First-principles data

GGA-PBE run on Mn2Fe2Pt5Ni7 [P2] (remark: doubtful: it includes the strain energy of another functional's geometry) finished: ΔE_mix vs. Cmm2 Fe4Pt5Ni7 and Cmm2 Mn4Pt5Ni7 = -5.341 meV per atom